DFT results

Within PET-MAD-S 1.6 (machine-learned potential), the Ti-Ta compound TiTa8 [I4/mmm] is found to have a bulk modulus of 132 GPa. Rb2CaZn2SeS3 [Cm] was studied in r²SCAN, where its bulk modulus equals 32 GPa. Within PET-OMat-S (machine-learned potential), the La-Pt-Pd-Ga compound LaPtPdGa2 [P4/nmm] is found to have a bulk modulus of 105 GPa. Within PET-OMat-S (machine-learned potential), the yttrium ruthenium bismuth antimonide Y6Ru8BiSb [P2/m] is found to have a bulk modulus of 124 GPa. the strontium copper manganese selenide SrCuMnSe3 [Cmcm] was studied in MACE-MPA-0 (machine-learned potential), where its bulk modulus equals 47 GPa. Within GGA-PBEsol, the Ti-Nb-Bi compound Ti6NbBi [Amm2] is found to have a bulk modulus of 117 GPa. the barium strontium iridium oxide BaSrIrO4 [Cmcm] was studied in SevenNet-l3i5 (machine-learned potential), where its bulk modulus equals 120 GPa. Within rVV10, the lutetium lead chloride Lu2PbCl2 [R-3m] is found to have a bulk modulus of 27 GPa. SrCo5P2 [Immm] was studied in PET-OMat-S (machine-learned potential), where its bulk modulus equals 138 GPa. the Y-Rh-Zn-Cd compound YRhZn3Cd [R3m] was studied in PET-OMat-S (machine-learned potential), where its bulk modulus equals 82 GPa. La5PAs4 [Immm] was studied in PET-OMat-S (machine-learned potential), where its bulk modulus equals 64 GPa. Within BEEF-vdW, the Sr-Pt-Ga compound SrPt3Ga4 [P4/mmm] is found to have a bulk modulus of 85 GPa.